- fcc Cu(111) / 1 atomic plane of hcp Ru(0001) / fcc Cu(111) junction, listed from the bottom up, coherent, strained by up to 6.5%, close-packed rows parallel, the two leads aligned: r2SCAN meta-GGA (remark: this method missed its lab check; an idealized interface; it has moments that may be an artifact) Dupré work of adhesion of the Ru/upper Cu interface 3.68 J m⁻²
- gas-phase reaction V(NtBu)Cl3 → V(NtBu)Cl2 + Cl: a collision-limit estimate on CCSD(T)//PBE0-D3(BJ) (remark: not checked against measurements) log10 of the upper-bound first-order rate constant (s⁻¹) in the high-pressure limit at 200 °C -19.7, log10 of the upper-bound first-order rate constant (s⁻¹) in the high-pressure limit at 300 °C -13.1, log10 of the upper-bound first-order rate constant (s⁻¹) in the high-pressure limit at 400 °C -8.5